DFT results

With GFN1-xTB (tight binding), we obtain for rhombohedral Ti2C in R-3m (-1.5% (10-10) biaxial strain, out-of-plane dimension fixed) a strain energy of 8.060 meV/atom and a mean in-plane stress (negative in compression) of -7.706 GPa.
Calculations on orthorhombic Pb2GeSi5 in Cmm2 (-0.8% axial strain in the [001] direction) with PET-OMat-S (machine-learned potential) yield a strain energy of 0.429 meV/atom and a uniaxial normal stress (compression negative) of -0.556 GPa.
With PET-OMat-S (machine-learned potential), we obtain for rock-salt BaSe (+1.2% axial strain in the [111] direction) a strain energy of 0.658 meV/atom and a uniaxial normal stress (compression negative) of 0.484 GPa.
Calculations on rhombohedral SnSiGe2 in R3m (biaxial ε_∥ = +3%, (0001) plane) with SevenNet-l3i5 (machine-learned potential) yield a strain energy of 14.60 meV/atom and a mean in-plane stress (negative in compression) of 2.955 GPa.
Calculations on Co3Mn in Pm-3m (+1% biaxial strain in the (001) plane) with MEAM (force field) yield a strain energy of 1.558 meV/atom and a mean in-plane stress (negative in compression) of 2.198 GPa.
Calculations on SnSi5 in P3m1 (+2.4% shear strain between [0001] and [11-20]) with PET-MAD-S 1.6 (machine-learned potential) yield a strain energy of 1.481 meV/atom and a shear component of the stress tensor of 0.912 GPa.
Calculations on tetragonal Gd2CuO4 in I4/mmm (biaxial ε_∥ = +3%, (001) plane) with MACE-MPA-0 (machine-learned potential) yield a strain energy of 25.72 meV/atom and a mean in-plane stress (negative in compression) of 10.14 GPa.
Calculations on tetragonal InGa2Al2As5 in I-4m2 (+3% (001) biaxial strain, out-of-plane dimension fixed) with SevenNet-l3i5 (machine-learned potential) yield a strain energy of 17.69 meV/atom and a mean in-plane stress (negative in compression) of 3.547 GPa.
With DFT (PBE), we obtain for orthorhombic NaCaAsO4 in Pnma (biaxial ε_∥ = +3%, (001) plane) (remark: doubtful) a strain energy of 9.063 meV/atom.
With DFT-LDA, we obtain for tetragonal Sn5MgO6 in P4mm (biaxial ε_∥ = -0.8%, (001) plane) a strain energy of 1.211 meV/atom and a mean in-plane stress (negative in compression) of -1.457 GPa.
Calculations on monoclinic GeSi2O6 in C2 (biaxial ε_∥ = +1.6%, (100) plane) with PET-OMAD-S (machine-learned potential) yield a strain energy of 1.770 meV/atom and a mean in-plane stress (negative in compression) of 1.374 GPa.
Calculations on tetragonal HfZr3O8 in P-4m2 (+1.5% (001) biaxial strain, out-of-plane dimension fixed) with DFT (PBEsol) yield a strain energy of 8.743 meV/atom and a mean in-plane stress (negative in compression) of 8.527 GPa.
With DFT (r2SCAN), we obtain for trigonal In2AsP in P3m1 (biaxial ε_∥ = +1%, (0001) plane) a strain energy of 2.208 meV/atom and a mean in-plane stress (negative in compression) of 1.316 GPa.
With PET-MAD-S 1.6+D3(BJ) (machine-learned potential), we obtain for monoclinic HfCl4 in P2/c (uniaxial strain ∥ [001]: -3%, transverse dimensions constant) a strain energy of 3.503 meV/atom and a uniaxial normal stress (compression negative) of -1.420 GPa.
With PET-MAD-S 1.6 (machine-learned potential), we obtain for orthorhombic Co4Pt2TiNiAl8 in Imm2 (biaxial ε_∥ = +3%, (001) plane) a strain energy of 17.65 meV/atom and a mean in-plane stress (negative in compression) of 6.684 GPa.
Calculations on trigonal W2SSe3 in P3m1 (+1.5% axial strain in the [1-100] direction) with r2SCAN+rVV10 yield a strain energy of 2.735 meV/atom and a uniaxial normal stress (compression negative) of 2.946 GPa.